Calculated properties

rev-vdW-DF2 gives CCO adsorbed on Rh(111) precovered with 7.9 O per nm² (1.01 nm² cell) (remark: the layer rearranges into a higher form than its reference, and a lower one may exist; the search may have missed a lower arrangement of the layer) a nearest-neighbour C_ads–Rh_surf distance of 2.01 angstrom, a carbon–carbon bond length in the adsorbate of 1.34 angstrom and a d_C–O of the adsorbed species of 1.16 angstrom.